Simulation summary

Within DFT-HSE06, a Si dangling bond (backed by two C and one O) with added H near the interface of SiO2 on 3C-SiC(001) (0.7 Å into the 3C-SiC from interface 1) (remark: one site in one model) is found to have a net spin polarization N↑ − N↓ in charge state 0 of 0.00 μ_B.
Within DFT-HSE06, interstitial O near the interface of amorphous La2O3 on amorphous SiO2 (3.2 Å into the amorphous La2O3 from interface 1, bonded to 4 La + 1 O at charge +2, bonded to 4 La at charge -2) (remark: one site in one model; the defect moves or rebonds away from this site) is found to have a net spin polarization N↑ − N↓ in charge state 0 of 0.00 μ_B, a d_min of the O atom (bond to La, q = 0) of 2.263 Å and an intrinsic atomic orbital (IAO) partial charge of O in charge state 0 of -0.74 e.
Within DFT-HSE06, (N_O + H) near the a-SiO₂/a-InGaZnO₄ interface (model 2) (6.4 Å deep in a-InGaZnO₄, measured from interface 1) (remark: one site in one model; its depth differs with its charge) is found to have a net spin polarization N↑ − N↓ in charge state +5 of 1 μ_B and a largest atomic Hirshfeld spin population, on N, charge state +5 of 0.60 μ_B.